Computed values

Crystal  Space group  Case  Theory  Remark  Result  measured
Pb2SnGeTe4  R3m  (01-15) surface  r²SCAN  -  surface energy 0.25 J/m²  -
ScPt2In  Fm-3m  -  r²SCAN  -  density 13.01 g/cm³; cohesive energy 5.44 eV/atom; states at Fermi level 0.429 per eV per atom  -
TiMo2C2  P-3m1  (10-13) surface  r²SCAN  -  surface energy 2.63 J/m²  -
Li6LaSb3  R-3m  -  HSE06  -  calculated least direct gap 1.22 eV; density 4.38 g/cm³; energy above competing phases 0 meV/atom  -
ScZrN2  P6_3/mmc  -  r²SCAN  -  net magnetic moment 0.00 μB per atom  -
luzonite-type In0.25Ga0.75As  -  -  r²SCAN  -  formation energy -0.42 eV per atom  -
Cd2ZnO3  Imm2  -  TASK  -  calculated excess of the least direct gap over the band gap in TASK 0.00 eV  -
Nb4C3O2  C2/m  -  r²SCAN  -  shear modulus 128 GPa; Young's modulus 327 GPa  -
wurtzite ZnS  -  temperature: 300  HSE06  -  lattice thermal conductivity in its best direction at 300 K by the Boltzmann equation in HSE06 36.64 W/(m K); mean lattice thermal conductivity with one isotope of each element at 300 K by the Boltzmann equation in HSE06 39.23 W/(m K); share of the heat-carrying phonons' scattering that is by four-phonon collisions at 300 K by the Boltzmann equation in HSE06 20.2 %; free path beyond which half of the heat is carried at 300 K by the Boltzmann equation in HSE06 389.3 nm; lattice thermal conductivity along a at 300 K by the Boltzmann equation in HSE06 35.60 W/(m K); lattice thermal conductivity along b at 300 K by the Boltzmann equation in HSE06 35.60 W/(m K)  ZnS (wurtzite, P63mc): thermal conductivity = 27 W/(m K) (in the basal plane)
BiNiO3  Pnma  -  r²SCAN  -  shear modulus 66 GPa; Young's modulus 172 GPa  -
BaTaVO6  Pmc21  (103) surface  r2SCAN+rVV10  may be polar  surface energy 1.00 J/m²  -
(0001)-oriented δ-WN surface  -  -  r²SCAN  -  work function 5.97 eV  WN (phase not stated): work function = 5 eV
ordered Sc0.1Al0.9N  P3m1  -  r²SCAN  -  bulk modulus 203 GPa  -
B6TeO12  R-3  -  r²SCAN  -  formation energy -2.15 eV per atom  -
(11-21)-oriented SrZn4Ge surface  P-6m2  -  r²SCAN  -  surface energy 0.67 J/m²  -
AuSi2Sb3  Imm2  temperature: 300  Boltzmann equation in PET-MAD, on a structure that the potential relaxed and DFT didn't  -  mean lattice thermal conductivity at 300 K by the Boltzmann equation in a learned potential 2.39 W/(m K); lattice thermal conductivity in its best direction at 300 K by the Boltzmann equation in a learned potential 2.76 W/(m K); lattice thermal conductivity in its worst direction at 300 K by the Boltzmann equation in a learned potential 2.11 W/(m K); ratio of the best direction's lattice thermal conductivity to the worst's at 300 K by the Boltzmann equation in a learned potential 1.31; mean lattice thermal conductivity with one isotope of each element at 300 K by the Boltzmann equation in a learned potential 2.42 W/(m K); mean width of the phonons, as a share of their frequency, at 300 K by the Boltzmann equation in a learned potential 2.25 %  -
CuPdO2  Pmna  temperature: 300  Boltzmann equation in r2SCAN+U  without scattering by spins  mean lattice thermal conductivity in r2SCAN+U at 300 K 60.0 W/(m K); lattice thermal conductivity in its worst direction at 300 K by the Boltzmann equation in r2SCAN+U 58.40 W/(m K); ratio of the best direction's lattice thermal conductivity to the worst's at 300 K by the Boltzmann equation in r2SCAN+U 1.08  -
CaMo3Tc3Ge6  P6mm  -  r²SCAN  -  density 8.20 g/cm³; cohesive energy 4.83 eV/atom; states at Fermi level 0.569 per eV per atom  -
Pd2HfS6  R-3m  start: HSE06, carriers: electrons  G0W0 from HSE06  -  electron mass by G0W0, in the lightest direction 0.45 mₑ; electron mass by G0W0, in the heaviest direction 1.18 mₑ; assured density-of-states mass of the electrons by G0W0 2.02 mₑ; complexity factor of the electrons by G0W0 7.3; assured complexity factor of the electrons by G0W0 6.8  -
GaGe2Si4As  I-4  -  r²SCAN  -  bulk modulus 80 GPa  -
KNi2O4  P2_1/m  temperature: 300  Boltzmann equation in PET-OMat, on a structure that the potential relaxed and DFT didn't  -  share of the lattice thermal conductivity that is tunnelling between modes at 300 K by the Boltzmann equation in a learned potential 5.71 %; share of the heat-carrying phonons' scattering that is by four-phonon collisions at 300 K by the Boltzmann equation in a learned potential 5.3 %; free path beyond which half of the heat is carried at 300 K by the Boltzmann equation in a learned potential 8.5 nm; lattice thermal conductivity along a at 300 K by the Boltzmann equation in a learned potential 7.91 W/(m K); lattice thermal conductivity along b at 300 K by the Boltzmann equation in a learned potential 10.89 W/(m K); lattice thermal conductivity along c at 300 K by the Boltzmann equation in a learned potential 2.35 W/(m K)  -
TaW3O12(NO2)  R-3m  -  r2SCAN+U  -  shear modulus 101 GPa; Young's modulus 243 GPa  -
HgSbAs  R3m  -  r2SCAN+rVV10, with independent particles  -  film's extinction coefficient k at 193 nm 2.05; film's refractive index n at 193 nm 0.85  -
TiV2O7  Pna2_1  -  r2SCAN+U  -  shear modulus 26 GPa; Young's modulus 64 GPa  -
Ca4CrRhV2O12  P-1  -  r2SCAN+U  -  bulk modulus 194 GPa  -
(0001)-oriented PbSnIr2O6 surface  P6_3/m  -  r²SCAN  -  surface energy 0.42 J/m²  -
(101)-oriented orthorhombic perovskite SrNbO3 surface  -  -  r²SCAN  -  surface energy 1.40 J/m²  -
ordered In0.25Al0.75As  P-43m  -  HSE06  -  calculated least direct gap 2.17 eV; calculated band gap with spin-orbit coupling 2.04 eV  -
Bi2BeO4  Fddd  -  B3LYP  -  calculated band gap 3.07 eV  -
GdYH2O2  Pmc2_1  -  r²SCAN  -  volume 12.8 Å³ per atom  -
SrB4S7  Pmn21  temperature: 300  HSE06  -  lattice thermal conductivity in its best direction at 300 K by the Boltzmann equation in HSE06 5.60 W/(m K); mean lattice thermal conductivity with one isotope of each element at 300 K by the Boltzmann equation in HSE06 4.54 W/(m K); share of the heat-carrying phonons' scattering that is by four-phonon collisions at 300 K by the Boltzmann equation in HSE06 7.3 %; free path beyond which half of the heat is carried at 300 K by the Boltzmann equation in HSE06 11.0 nm; lattice thermal conductivity along a at 300 K by the Boltzmann equation in HSE06 2.84 W/(m K); lattice thermal conductivity along b at 300 K by the Boltzmann equation in HSE06 4.75 W/(m K)  -
CsMoOBr3F2  P-1  -  HSE06  -  calculated band gap 1.70 eV  -